DFT results

Ca2TiNbO6 in P4/mmm, no. 123
functional: DFT-PBEsol
lowest optical phonon at the zone centre (negative if imaginary): -62.58 cm⁻¹

K3Au3Sb2 in R-3m, no. 166, uniaxially strained by -1.5% along [0001]
functional: DFT-PBE
lowest optical phonon at the zone centre (negative if imaginary): 27.58 cm⁻¹

MoSSe, sheet
functional: DFT-PBE
lowest optical phonon at the zone centre (negative if imaginary): 200.0 cm⁻¹

NbRu in P4/mmm, +1% uniaxial strain along [110], other dimensions held
functional: DFT-PBE
lowest optical phonon at the zone centre (negative if imaginary): 127.6 cm⁻¹

W2TiVSe8 in Cmm2
functional: PET-OMAD-S (machine-learned potential)
lowest optical phonon at the zone centre (negative if imaginary): 27.21 cm⁻¹

NiInSn in Amm2
functional: PET-OMat-S (machine-learned potential)
lowest optical phonon at the zone centre (negative if imaginary): 56.21 cm⁻¹

Cs3BrI2 in P4/mmm, +1.5% biaxial strain in the (001) plane, other dimensions held
functional: MACE-MPA-0 (machine-learned potential)
lowest optical phonon at the zone centre (negative if imaginary): 17.06 cm⁻¹

ordered Hf0.5Ti0.5N in P4/mmm, no. 123, in the unit cell of HfZrN2
functional: MACE-MPA-0 (machine-learned potential)
lowest optical phonon at the zone centre (negative if imaginary): 113.5 cm⁻¹

Zr2TiSnS8 in C2/m, no. 12
functional: PET-MAD-S 1.6 (machine-learned potential)
lowest optical phonon at the zone centre (negative if imaginary): 55.18 cm⁻¹

Cu2Al3 in P-3m1, no. 164
functional: DFT-PBE
lowest optical phonon at the zone centre (negative if imaginary): 116.8 cm⁻¹

ordered Cd0.5Zn0.5O in Pmc21, no. 26, +2.25% (010) biaxial strain, out-of-plane dimension fixed
functional: PBE+D3(BJ)
lowest optical phonon at the zone centre (negative if imaginary): 61.20 cm⁻¹

SnPtSe2S2, ultrathin sheet, in-plane strain: +1.5%, biaxial
functional: DFT-PBEsol
lowest optical phonon at the zone centre (negative if imaginary): 85.68 cm⁻¹

In2Cu in Fm-3m, no. 225, +1.6% [001] uniaxial strain, lateral dimensions fixed
functional: PET-OMat-S (machine-learned potential)
lowest optical phonon at the zone centre (negative if imaginary): 102.4 cm⁻¹

TiTaAl6 in Cmmm, no. 65
functional: PET-MAD-S 1.6 (machine-learned potential)
lowest optical phonon at the zone centre (negative if imaginary): 136.3 cm⁻¹

W2IrAg in Pmm2, no. 25
functional: DFT-PBE
lowest optical phonon at the zone centre (negative if imaginary): 81.36 cm⁻¹

CO2 (carbon dioxide) in P3221, no. 154
functional: DFT-PBEsol
lowest optical phonon at the zone centre (negative if imaginary): 197.7 cm⁻¹
mean electronic relative permittivity: 3.485

SnGeSi4 in Imm2, -0.75% biaxial strain in the (001) plane
functional: DFT-PBEsol
lowest optical phonon at the zone centre (negative if imaginary): 69.91 cm⁻¹

ScZnAlC2 in P-4m2, no. 115, at a pressure of 8 GPa
functional: DFT-PBEsol
lowest optical phonon at the zone centre (negative if imaginary): 101.7 cm⁻¹

LaLi6Sc in R-3m
functional: PET-OMat-S (machine-learned potential)
lowest optical phonon at the zone centre (negative if imaginary): 34.72 cm⁻¹

BaCdAsF in P4/nmm, no. 129
functional: DFT-PBEsol
lowest optical phonon at the zone centre (negative if imaginary): 58.53 cm⁻¹

θ-CuGa2 in P4/mmm, +3% biaxial strain in the (001) plane
functional: DFT (LDA)
lowest optical phonon at the zone centre (negative if imaginary): 74.09 cm⁻¹

ordered Zr0.5Ti0.5O2 in I-4m2, no. 119
functional: SevenNet-l3i5 (machine-learned potential)
lowest optical phonon at the zone centre (negative if imaginary): -163.1 cm⁻¹

PbS (lead sulfide), ultrathin sheet
functional: AM05
lowest optical phonon at the zone centre (negative if imaginary): 39.86 cm⁻¹

ordered Sn0.25Ge0.75 in P-3m1, no. 164, +4.5% (0001) biaxial strain, out-of-plane dimension fixed
functional: GFN1-xTB (tight binding)
lowest optical phonon at the zone centre (negative if imaginary): 35.47 cm⁻¹